First-principles data

tetragonal Cu2IrCoHf2Sc2 [No. 115], +4.5% (100) biaxial strain | r2SCAN meta-GGA | volume per atom: 17.1 A^3/atom
MgTiRh<sub>4</sub>Zn<sub>2</sub> [I-4m2, tetragonal] | PET-OMat-S (machine-learned potential) | volume per atom: 14.3 A^3/atom
Ga<sub>4</sub>Al<sub>2</sub>AsSb<sub>5</sub> [C2, monoclinic] | DFT (PBEsol) | volume per atom: 27.7 A^3/atom
Zr2Al3 [Fdd2], -2% biaxial strain in the (001) plane | EAM (force field) | volume per atom: 19.7 A^3/atom